DFT results

Task: estimate the r2SCAN+rVV10 result for a top Al atom (originally bonded to 5 F) carrying 2 PMe3 on amorphous-phase AlF3 (surface area of 1.39 nm² per cell) (remark: a state may be metastable; one site of one small amorphous model).
Answer: Bader charge of the Al atom 2.55 e, total Bader charge of the ligands 0.24 e, outward displacement of the Al atom 0.13 Å, length of the Al atom's shortest bond to the surface 1.78 Å and number of the Al atom's remaining bonds to the surface 4

Task: estimate the DFT (r2SCAN) result for an Al-for-C substitution (Al_C) in 3C-SiC [F-43m, cubic] (remark: this charge state isn't settled).
Answer: Bader charge of the Al atom (defect charge +2) 1.87 e

Task: estimate the DFT (r2SCAN) result for interstitial Al in cubic BAs [F-43m].
Answer: Bader charge of the Al atom (defect charge +3) 2.42 e, Bader charge of the Al atom (defect charge +2) 2.31 e and Bader charge of the Al atom (defect charge +1) 2.22 e

Task: estimate the r2SCAN+rVV10 result for a top Al atom (originally bonded to 3 O and 3 F) carrying 1 Cl (the surface has 1 F fewer) on α-Al2O3(0001) slab with a fluorinated surface holding 15.3 F per nm² (surface area of 1.37 nm² per cell).
Answer: Bader charge of the Al atom 2.60 e, outward displacement of the Al atom 0.04 Å, length of the Al atom's shortest bond to the surface 1.76 Å and number of the Al atom's remaining bonds to the surface 5

Task: estimate the DFT (r2SCAN) result for interstitial Al in HfZrO4 [Cmmm] (remark: this charge state isn't settled).
Answer: Bader charge of the Al atom (defect charge +3) 2.58 e and Bader charge of the Al atom (defect charge 0) 2.58 e

Q: What does hybrid DFT (HSE06) give for Al on W's site in a stack of orthorhombic Hf0.5Zr0.5O2 between W(001) electrodes (in the electrode's outer plane at interface 1, at a site bonded to 2 Hf + 8 W, 7.5×10¹³ per cm²) (remark: one site in one model)?
A: The Bader charge of the Al atom is 0.49 e.

Task: estimate the DFT (PBEsol) result for Al on Ti's site in a stack of monoclinic ZrO2(010) between TiN(001) electrodes (in the electrode's outer plane at interface 1, at a site bonded to 5 N + 1 O, 9.2×10¹³ per cm²) (remark: one site in one model).
Answer: Bader charge of the Al atom 2.48 e

Q: What does DFT (r2SCAN) give for an Al-for-Ga substitution (Al_Ga) in zincblende GaP [F-43m, cubic]?
A: The Bader charge of the Al atom (defect charge 0) is 2.22 e.

Task: estimate the DFT (r2SCAN) result for interstitial Al in zinc-blende GeSi [F-43m].
Answer: Bader charge of the Al atom (defect charge +1) 1.48 e

Task: estimate the DFT (r2SCAN) result for an Al-for-Ti substitution (Al_Ti) in lead zirconium titanium oxide (Pb2ZrTiO6) [R3m, rhombohedral].
Answer: Bader charge of the Al atom (defect charge -1) 2.60 e

Q: What does DFT (PBEsol) give for Al on W's site in a stack of amorphous Al2O3 between W(110) electrodes with 6.2 more O per nm² (in the electrode's outer plane at interface 1, at a site bonded to 2 O + 6 W, 8.8×10¹³ per cm²) (remark: one site in one model)?
A: The Bader charge of the Al atom is 1.52 e.

Q: What does r2SCAN+rVV10 give for a top Al atom (originally bonded to 4 F and 2 O) carrying 3 Me2amd (the surface has 3 F fewer; Me2amd = N,N'-dimethylacetamidinate) on amorphous-phase AlOF (surface: rebuilt, cell area: 1.39 nm²) (remark: a state may be metastable; one site of one small amorphous model)?
A: The Bader charge of the Al atom is 2.57 e, the total Bader charge of the ligands is -2.44 e, the outward displacement of the Al atom is 3.16 Å, the length of the Al atom's shortest bond to the surface is 1.90 Å and the number of the Al atom's remaining bonds to the surface is 2.

Task: estimate the r2SCAN+rVV10 result for a neutral Al atom on Ga's site in GaN(000-1) surface with hydrogen adatoms (three-quarters of the surface atoms H-terminated, A = 1.05 nm² per cell).
Answer: Bader charge of the Al atom (in the second atomic layer) 2.50 e, Bader charge of the Al atom (in the fourth atomic layer) 2.50 e and Bader charge of the Al atom (in the sixth atomic layer) 2.50 e

Task: estimate the r2SCAN+rVV10 result for Al on As's site in monoclinic As2Se3 [P21/c] (on the 4e site with 3 Se neighbours at a mean 2.42 Å).
Answer: Bader charge of the Al atom (defect charge 0) 2.21 e and Bader charge of the Al atom (defect charge -2) 2.19 e

Q: What does DFT (r2SCAN) give for Al on Si's site in α-quartz SiO2 [P3221]?
A: The Bader charge of the Al atom (defect charge -1) is 2.60 e.

Q: What does DFT (r2SCAN) give for an Al-for-Zr substitution (Al_Zr) in ferroelectric orthorhombic ZrO2?
A: The Bader charge of the Al atom (defect charge +1) is 2.60 e and the Bader charge of the Al atom (defect charge -1) is 2.59 e.

Q: What does r2SCAN+rVV10 give for Al in an interstitial position (Al_i) in 2H-WSe2?
A: The Bader charge of the Al atom (defect charge +2) is 1.99 e and the Bader charge of the Al atom (defect charge +1) is 1.73 e.